DFT results

## tetragonal Zr4AuAs (space group No. 124)
r²SCAN results
n(Zr 4d) per atom summed over filled states: 3.1
E_F-referenced center of mass of the occupied Zr 4d partial DOS: -1.58 eV
n(Au 5d) per atom summed over filled states: 9.4
E_F-referenced center of mass of the occupied Au 5d partial DOS: -5.51 eV
n(As 4s) per atom summed over filled states: 1.5
E_F-referenced center of mass of the occupied As 4s partial DOS: -12.00 eV

## triclinic CuTi3Sn2(PO4)6 (space group No. 1)
r2SCAN+U results
n(Cu 3d) per atom summed over filled states: 9.1
normalized first moment of the occupied Cu 3d projected density of states about the VBM: -3.24 eV
n(Ti 3d) per atom summed over filled states: 1.9
normalized first moment of the occupied Ti 3d projected density of states about the VBM: -4.36 eV
n(Sn 5s) per atom summed over filled states: 1.8
normalized first moment of the occupied Sn 5s projected density of states about the VBM: -2.99 eV

## Ba2PdZn2 (space group C2/m)
r²SCAN results
n(Ba 5p) per atom summed over filled states: 6.0
E_F-referenced center of mass of the occupied Ba 5p partial DOS: -14.13 eV
n(Pd 4d) per atom summed over filled states: 9.7
E_F-referenced center of mass of the occupied Pd 4d partial DOS: -2.89 eV
n(Zn 3d) per atom summed over filled states: 10
E_F-referenced center of mass of the occupied Zn 3d partial DOS: -7.43 eV

## C4H12CoO9 (space group Cc)
r2SCAN+U+rVV10 results
n(Co 3d) per atom summed over filled states: 7.2
normalized first moment of the occupied Co 3d projected density of states about the VBM: -2.08 eV
n(H 1s) per atom summed over filled states: 0.4
normalized first moment of the occupied H 1s projected density of states about the VBM: -7.14 eV
n(C 2p) per atom summed over filled states: 2.4
normalized first moment of the occupied C 2p projected density of states about the VBM: -5.28 eV